Calculated properties

| Formula | Symmetry | Case | Functional | Result |
|---|---|---|---|---|
| NbMoS4 | P-6m2, hexagonal | - | PBE+D3(BJ) | lattice constant a 3.224 Å; lattice constant c 11.95 Å |
| ZrTiN2 | R-3m, rhombohedral | Pb_Zr center, with 25% lead | LDA | lattice constant a 3.120 Å; lattice constant c 15.51 Å; mean distance from the doped site to its 6 nearest neighbours 2.392 Å; change in volume per atom 5.339 % |